Within harmonic transition-state theory on rev-vdW-DF2, H loss from SiH4* to give SiH3* and H* on the Si-terminated (112) facet of tetragonal-phase MoSi2 already carrying 12.1 O adatoms per nm² (supercell area of 1.24 nm²) (remark: this method missed its lab check on clean surfaces' barriers; the layer has a lower arrangement that the search missed; the barrier may be too high, as the path starts above the reactants' lowest state; the surface itself rearranges; the layer rearranges into a higher form than its reference, and a lower one may exist; may include a further rebuilding of the surface) is found to have a log10 of the reaction probability per collision from the gas (300 °C, if the layer doesn't block it) of -10.2. Within ωB97M-V/SMD//B3LYP-D4, the aqueous cleavage of the Si-N bond of Si(OH)3-NH2 (a cluster model of silicon nitride) by NH2OH (by its O) (3 added explicit waters, c(etchant) = 1 mol/L, along the associative path) (remark: this method missed its lab check; ωB97M-V's Si-N barriers are far below those from measured etch rates) is found to have a Gibbs energy barrier at 25 °C (largest rise from the reactants or any minimum reached first) of 50.3 kJ/mol, a log10 of the Eyring rate per bond in s⁻¹ (25 °C, 1 mol/L of etchant) of 4.0 and a log10 of the second-order Eyring rate constant per bond in L mol⁻¹ s⁻¹ (25 °C, dilute limit) of 4.0. O3 on H-terminated 4H-SiC(0001), all top-layer Si dangling bonds capped by H (not dissociated, surface concentration 1.02E14 cm-2) was studied in r²SCAN+rVV10 (remark: at best metastable, as a reacted form is lower in r2SCAN+rVV10), where its deformation energy of the surface equals 0.00 eV, its deformation energy of the adsorbate equals 0.00 eV, its interaction energy of the deformed adsorbate and surface equals -0.18 eV, its nonlocal dispersion term of the adsorption energy equals -0.11 eV, its zero-point energy change on adsorption equals 0.02 eV and its highest harmonic wavenumber of the adsorbate equals 1213 cm-1. Within optB88-vdW//rev-vdW-DF2, the reaction Ir(MeCp)(cod)(g) + 4/11 (CH3)3CNH2(g) → Ir(s) + 1.886 cod(g) + 4/11 HCN(g) (cod: 1,5-cyclooctadiene) (remark: this method missed its lab check, putting depositions too far uphill) is found to have an electronic reaction energy of 0.72 eV, a reaction free energy with each gas at 1 bar (200 °C) of -0.04 eV, a reaction free energy with each gas at 1 bar (300 °C) of -0.19 eV and a reaction free energy with each gas at 1 bar (400 °C) of -0.35 eV. the reaction Al(CH3)2(Cp)* → Al(CH3)(Cp)* + CH3* on Al/Rh-terminated RhAl(110) was studied in RPBE//rev-vdW-DF2 (remark: this method puts whole depositions too far uphill), where its reaction energy (each species adsorbed separately) equals -0.23 eV. Al(111)-supported Ag3 cluster (most stable configuration found, no reaction with the surface) was studied in r²SCAN+rVV10 (remark: this method missed its lab check), where its binding energy per atom against isolated adatoms (positive if bound) equals 0.27 eV, its energy to detach one atom as an isolated adatom equals 0.50 eV, its energy per atom relative to the bulk metal equals 0.51 eV and its binding energy per atom against free atoms (positive if bound) equals 2.67 eV. An O atom (bonded to 1 In and 2 Ga; 3.90 Å from the defect) at interstitial H (charge -1; as a hydroxyl; nearest metals Ga at 2.4 Å, Zn at 2.5 Å, Zn at 2.5 Å, Zn at 2.7 Å and Ga at 2.7 Å) in amorphous oxide with a metal composition of In:Ga:Zn = 1:3:2 was studied in LAK on r²SCAN geometries (remark: such values missed their lab check; a learned potential made the glass; metals trap two of the electrons, and in HSE06 such forms are almost never as stable as charge +1; includes a lasting rearrangement of the glass), where its quadrupole coupling C_Q of ¹⁷O equals 5.39 MHz. An O atom (bonded to 3 In; 3.59 Å from the defect) at an O vacancy holding two H (charge +2; as one H on metal and a hydroxyl; the missing O was bonded to 2 Ga and 1 Zn; nearest metals Ga at 1.8 Å, Zn at 2.0 Å, Ga at 2.7 Å, Zn at 3.1 Å and Zn at 3.6 Å) in low-density non-crystalline InGaZnO4 (mass density 5.24 g/cm³) was studied in r²SCAN (remark: not checked against measurements; a learned potential made the glass; without the cell's charged background, about 0.2 eV higher per unit of positive charge; with the core hole its sign may differ), where its initial-state O 1s binding-energy shift (relative to its element's mean in the defect-free film) equals -0.07 eV and its initial-state O 1s binding-energy shift (relative to the same atom without the defect) equals -0.01 eV. Within r²SCAN, interstitial H near the interface of amorphous Al2O3 on amorphous SiO2 (2.1 Å into the amorphous Al2O3 from interface 1, bonded to 1 O at charge +1, bonded to 2 Al at charge -1) (remark: one site in one model; its depth differs with its charge; the same calculation in HSE06 missed its lab check) is found to have an effective correlation energy U (charge 0) of -2.66 eV. the reaction Mo(CH3)Cl4* → MoCl4* + CH3* on Mo(110) was studied in harmonic transition-state theory on optB88-vdW//rev-vdW-DF2 (remark: the same calculation in rev-vdW-DF2 missed its lab check on barriers; only an estimate, as no saddle converged; a reactant or product has no intact minimum), where its log10 of the backward rate constant in s⁻¹ (300 °C, per site at unit coverages) equals 0.1. Within PBEsol on HSE06 geometries, a complex of the F interstitial and the H interstitial (F(i)–H(i)) in m-HfO2 (q = -1, S = 1/2, approximately C1 symmetry) (remark: this charge is never the stable one) is found to have a net spin on all the F atoms of 0.00 electrons, a net spin on all the H atoms of 0.01 electrons, a net spin on all the Hf atoms of 0.64 electrons and a net spin on all the O atoms of 0.35 electrons. A free-standing (100) nanofilm (thickness 0.92 nm) of ZrN (space group Fm-3m) (4-layer slab at 300 K, current in the [011] direction) was studied in PBEsol on rescaled r²SCAN geometries (remark: not checked against measurements), where its ballistic conductance per width (Fermi level shifted by -0.2 eV) equals 11.3 G₀/nm, its ballistic conductance per width (Fermi level shifted by -0.1 eV) equals 12.3 G₀/nm, its ballistic conductance per width (Fermi level shifted by +0.1 eV) equals 13.4 G₀/nm and its ballistic conductance per width (Fermi level shifted by +0.2 eV) equals 14.0 G₀/nm. an O vacancy near the Al2O3/cation-terminated In0.5Ga0.5As(001) interface (0.8 Å into the amorphous Al2O3 from interface 2, the lower cation-terminated (001) face of In0.5Ga0.5As against Al2O3, at a site bonded to 1 Al + 1 Ga + 1 In, Fermi level at the VBM of In0.5Ga0.5As, against O2 molecules) was studied in HSE (remark: one site in one model; includes a wider rearrangement of the stack; not checked against measurements), where its formation energy (charge +1) equals 4.49 eV, its formation energy (charge 0) equals 4.24 eV, its formation energy (charge -1) equals 5.23 eV and its formation energy (charge -2) equals 6.21 eV. Within transition-state theory on RPBE//r²SCAN+rVV10, the etch step (*N)3Si(NH2) + HF(g) → (*N)3SiF + NH3(g) (HF replacing NH2) on amorphous Si3N4 with 4.3 NH2 and 4.3 NH per nm² (at the Si that starts bonded to N at 1.72, N at 1.75, N at 1.77 and N at 1.77 Å, whose 1.72 Å bond breaks, 1.16 nm² cell) (remark: r2SCAN+rVV10 missed its lab check on barriers; its edge-sharing tetrahedra may be unusually reactive; one patch of a glass that a learned potential made; one site of one small amorphous model; the surface is metastable, as it has a lower form) is found to have a log10 of the rate of crossing the barrier in s⁻¹ (from the gas at 1 Torr, per free site, 250 °C) of -4.0, a log10 of the rate of crossing the barrier in s⁻¹ (from the gas at 1 Torr, per free site, 600 °C) of -1.6, a log10 of the rate constant of crossing the barrier in s⁻¹ (from the adsorbed state, 25 °C) of -8.5, a log10 of the rate constant of crossing the barrier in s⁻¹ (from the adsorbed state, 250 °C) of 0.4 and a log10 of the rate constant of crossing the barrier in s⁻¹ (from the adsorbed state, 600 °C) of 5.1. the gas-phase dissociation GeCp(OH)⁻ (rearranged) → Ge(OH) + Cp⁻ was studied in ωB97M-V//ωB97X-D3(BJ) (remark: not checked against measurements), where its dissociation energy at 0 K equals 1.26 eV. a TiN(001)/P4mm-PbTiO3(001)/TiN(001) capacitor under short-circuit boundary conditions (17 cation planes thick, ending in TiO2, rock-salt TiN strained to fit the film, abrupt single-domain model, planes counted from the interface that the polarization points away from) was studied in r²SCAN+rVV10 (remark: not checked against measurements; the electrode is strained by up to 8.1%), where its mean cation Bader charge in cation plane 13 equals 2.27 e, its mean cation Bader charge in cation plane 14 equals 1.43 e, its mean cation Bader charge in cation plane 15 equals 2.26 e, its mean cation Bader charge in cation plane 16 equals 1.44 e and its mean cation Bader charge in cation plane 17 equals 1.99 e.